[DFT (PBEsol)] trigonal Ag2InSn (P3m1), +0.8% (0001) biaxial strain: lattice strain perpendicular to the (0001) planes = -0.723 %